Sn2TeS (P21/m) by HSE06 with spin-orbit coupling => minimum direct gap minus fundamental gap from HSE06 with spin-orbit coupling 0.05 eV, HSE06 energy gap without minus with spin-orbit interaction 0.05 eV
pyroxene-type BiGaO₃ by HSE06 with spin-orbit coupling => minimum direct gap minus fundamental gap from HSE06 with spin-orbit coupling 0.07 eV, HSE06 energy gap without minus with spin-orbit interaction 0.19 eV
SrGa2As2 (P2/m) by HSE06 with spin-orbit coupling => minimum direct gap minus fundamental gap from HSE06 with spin-orbit coupling 0.00 eV, HSE06 energy gap without minus with spin-orbit interaction 0.01 eV
Cd2GeS4 (I-4) by HSE06 with spin-orbit coupling => minimum direct gap minus fundamental gap from HSE06 with spin-orbit coupling 0.00 eV, HSE06 energy gap without minus with spin-orbit interaction 0.03 eV
Bi1 Hg2 I2 (P1̄, No. 2) by HSE06 with spin-orbit coupling => minimum direct gap minus fundamental gap from HSE06 with spin-orbit coupling 0.27 eV, HSE06 energy gap without minus with spin-orbit interaction 0.35 eV
chalcopyrite CuAlTe₂ by HSE06 with spin-orbit coupling => minimum direct gap minus fundamental gap from HSE06 with spin-orbit coupling 0.00 eV, HSE06 energy gap without minus with spin-orbit interaction 0.22 eV
ordered Hg₀.₅Zn₀.₅Se₀.₅S₀.₅ (R3m, No. 160) by HSE06 with spin-orbit coupling => minimum direct gap minus fundamental gap from HSE06 with spin-orbit coupling 0.00 eV, HSE06 energy gap without minus with spin-orbit interaction 0.06 eV
HgZnTeS (R3m) by HSE06 with spin-orbit coupling => minimum direct gap minus fundamental gap from HSE06 with spin-orbit coupling 0.00 eV, HSE06 energy gap without minus with spin-orbit interaction 0.24 eV
Cd1 Ga4 Sb4 Se1 (R3m, No. 160) by HSE06 with spin-orbit coupling => minimum direct gap minus fundamental gap from HSE06 with spin-orbit coupling 0.00 eV, HSE06 energy gap without minus with spin-orbit interaction 0.24 eV
chalcopyrite BeSiAs₂ by HSE06 with spin-orbit coupling => minimum direct gap minus fundamental gap from HSE06 with spin-orbit coupling 0.01 eV, HSE06 energy gap without minus with spin-orbit interaction 0.11 eV
Ge1 Te1 (Pnma, No. 62) by HSE06 with spin-orbit coupling => minimum direct gap minus fundamental gap from HSE06 with spin-orbit coupling 0.29 eV, HSE06 energy gap without minus with spin-orbit interaction 0.06 eV
HgCdO2 (C2/m) by HSE06 with spin-orbit coupling => minimum direct gap minus fundamental gap from HSE06 with spin-orbit coupling 0.04 eV, HSE06 energy gap without minus with spin-orbit interaction -0.03 eV
As2 Ba1 Ga2 (P2₁/c, No. 14) by HSE06 with spin-orbit coupling => minimum direct gap minus fundamental gap from HSE06 with spin-orbit coupling 0.14 eV, HSE06 energy gap without minus with spin-orbit interaction 0.07 eV
Al1 Cd1 Sb1 Te1 (Pca2₁, No. 29) by HSE06 with spin-orbit coupling => minimum direct gap minus fundamental gap from HSE06 with spin-orbit coupling 0.00 eV, HSE06 energy gap without minus with spin-orbit interaction 0.23 eV
Sb2 Se2 Te1 (R3̄m, No. 166) by HSE06 with spin-orbit coupling => minimum direct gap minus fundamental gap from HSE06 with spin-orbit coupling 0.00 eV, HSE06 energy gap without minus with spin-orbit interaction 0.22 eV
beta-SnSe (Cmcm, No. 63) by HSE06 with spin-orbit coupling => minimum direct gap minus fundamental gap from HSE06 with spin-orbit coupling 0.22 eV, HSE06 energy gap without minus with spin-orbit interaction 0.03 eV
F3 Ge1 Tl1 (P1, No. 1) by HSE06 with spin-orbit coupling => minimum direct gap minus fundamental gap from HSE06 with spin-orbit coupling 0.24 eV, HSE06 energy gap without minus with spin-orbit interaction 0.40 eV
chromatite (CaCrO₄) by HSE06 with spin-orbit coupling => minimum direct gap minus fundamental gap from HSE06 with spin-orbit coupling 0.00 eV, HSE06 energy gap without minus with spin-orbit interaction 0.00 eV
Ga2 Se5 (C2/m, No. 12) by HSE06 with spin-orbit coupling => minimum direct gap minus fundamental gap from HSE06 with spin-orbit coupling 0.37 eV, HSE06 energy gap without minus with spin-orbit interaction 0.03 eV
K2 S7 Sb4 (C2/c, No. 15) by HSE06 with spin-orbit coupling => minimum direct gap minus fundamental gap from HSE06 with spin-orbit coupling 0.23 eV, HSE06 energy gap without minus with spin-orbit interaction 0.02 eV
RbAgGeF6 (P312) by HSE06 with spin-orbit coupling => minimum direct gap minus fundamental gap from HSE06 with spin-orbit coupling 0.01 eV, HSE06 energy gap without minus with spin-orbit interaction 0.12 eV
S2 Sb2 Te1 (R3̄m, No. 166) by HSE06 with spin-orbit coupling => minimum direct gap minus fundamental gap from HSE06 with spin-orbit coupling 0.07 eV, HSE06 energy gap without minus with spin-orbit interaction 0.11 eV
O26 Si4 Sr3 Ta6 (P6̄2m, No. 189) by HSE06 with spin-orbit coupling => minimum direct gap minus fundamental gap from HSE06 with spin-orbit coupling 0.00 eV, HSE06 energy gap without minus with spin-orbit interaction 0.02 eV
alpha-GeS by HSE06 with spin-orbit coupling => minimum direct gap minus fundamental gap from HSE06 with spin-orbit coupling 0.01 eV, HSE06 energy gap without minus with spin-orbit interaction 0.00 eV